First-principles data

At the PBEsol level, SrP₄ [P2₁/c] (remark: doubtful: the gap is so narrow that the bands may be crossed or inverted) shows a calculated smallest valence-to-conduction band gap at the same k-point of 0.494 eV. According to LDA, Cu₂SiS₂Te [Imm2] (at a pressure of 12 GPa) has a calculated smallest valence-to-conduction band gap at the same k-point of 0.971 eV.